Task: estimate the PBEsol result for P_O (site 2 of 3) in orthorhombic magnesium monoxide (Ibam) (substitution level 1/24).
Answer: M_tot per cell 1 Bohr magnetons and max. atomic spin moment m_s 0.395 Bohr magnetons

Task: estimate the PBEsol result for a neutral Cd vacancy (site 3 of 3) in Cd3ZnSe2Te2 (Pm) (32-atom cell) (remark: doubtful: the moment doesn't fit the electron count, so bands are partly filled on this k-mesh).
Answer: M_tot per cell 0.584 Bohr magnetons and max. atomic spin moment m_s 0.086 Bohr magnetons

Q: What does HSE06 give for Ni3InAl2 (P4/mmm) (remark: doubtful: it includes the strain energy of another functional's geometry)?
A: The enthalpy of formation is -0.55 eV atom⁻¹.

Task: estimate the HSE06 result for monoclinic Ta3NbV (C2/m).
Answer: calculated band gap 0.00 eV

Task: estimate the HSE06 result for Te_P (site 4 of 4) in triclinic RuSi4P4 (P1) (substitution level 1/24) (remark: doubtful: it includes the strain energy of another functional's geometry).
Answer: ΔE_sub 2.82 eV

Task: estimate the HSE06 result for Pb_As (next to 3 Hf and 3 Ta) in trigonal HfTa3C2As2 (P3m1) (substitution level 1/8).
Answer: density of states within about 0.4 eV of the Fermi energy 0.216 states/eV per atom

Q: What does PBEsol give for orthorhombic HfTi2O (Cmmm)?
A: The lowest Γ-point phonon frequency excluding acoustic modes (imaginary reported as negative) is 155.9 cm^-1.

Task: estimate the r2SCAN result for V_Al^{0} (site 5 of 6) in rhombohedral GaAl6N3P4 (R3m) (periodic cell with 42 atoms) (remark: doubtful).
Answer: M_tot per cell 0.349 Bohr magnetons and max. atomic spin moment m_s 0.056 Bohr magnetons

Task: estimate the revM06 result for S_O in hexagonal FrYO2 (P63/mmc) (substitution level 1/16).
Answer: calculated largest spacing between adjacent energy levels near the Fermi level 5.468 eV and calculated HOMO-LUMO gap 5.468 eV

Q: What does HSE06 give for tetragonal Ba2LaAu(110) surface (P4mm) (film thickness 5.5 Å)?
A: The density of states within about 0.2 eV of the Fermi energy is 1.045 states/eV per atom.

Task: estimate the LDA (VWN) result for Ga_Nb^{0} in tetragonal NbZn2Ga (P4/mmm) (periodic cell with 32 atoms).
Answer: density of states within about 0.4 eV of the Fermi energy 0.246 states/eV per atom

Task: estimate the DD-RSH-CAM result for Br_F in trigonal LiSrCuF6 (P312) (substitution level 1/18).
Answer: calculated HOMO-LUMO gap 4.518 eV, M_tot per cell 6 Bohr magnetons and max. atomic spin moment m_s 1.619 Bohr magnetons

Q: What does PBEsol give for tetragonal InAl4PSb4(100) surface (I-4) (film thickness 9.6 Å)?
A: The calculated E_g (direct) is 0.766 eV.

Task: estimate the MACE-MPA-0+D3(BJ) (machine-learned potential) result for Sb substituting for Se (site 4 of 4) in W3MoSe8 (P-6m2) (1 in 24).
Answer: ΔE_sub 1.70 eV

Q: What does r2SCAN give for V_Ag^{0} (4-fold site) in tetragonal BaAg2Al2 (P4/nmm) (periodic cell with 30 atoms)?
A: The density of states within about 0.4 eV of the Fermi energy is 0.526 states/eV per atom.

Q: What does r2SCAN give for hexagonal CaYRh4Sn2 (P-6m2)?
A: The volume is 19.7 A^3/atom.

Q: What does r2SCAN give for the (010) surface of Ca2O2Cl3 (C2/m) (8.0 Å film)?
A: The CBM depth below vacuum is 6.21 eV.

Q: What does HSE06 give for the (110) surface of CoPtCu2 (P4mm) (7.5 Å film)?
A: The total magnetic moment per atom is 0.61 μB per atom.

Q: What does WC give for the (10-10) surface of Ca2Pd6Ge3 (P-62m) (12.6 Å film)?
A: The density of states within about 0.2 eV of the Fermi energy is 0.459 states/eV per atom.

Task: estimate the r2SCAN result for orthorhombic SnC3Si12 (Fmm2).
Answer: enthalpy of formation 0.27 eV atom⁻¹

Q: What does BEEF-vdW give for trigonal Ti3Co2Cu(10-10) surface (P-3m1) (film thickness 7.2 Å)?
A: The density of states within about 0.2 eV of the Fermi energy is 1.119 states/eV per atom and the max. atomic spin moment m_s is 0.000 Bohr magnetons.

Q: What does HSE06 give for monoclinic InAl3P3As(010) surface (Cm) (film thickness 9.9 Å)?
A: The CBM depth below vacuum is 4.29 eV.

Task: estimate the HSE06 result for rhombohedral Ba2AuP(11-20) surface (R3m) (film thickness 9.1 Å).
Answer: CBM depth below vacuum 1.89 eV

Q: What does HSE06 give for Bi7SbP6Se2 (Cm)?
A: The volume is 26.3 A^3/atom.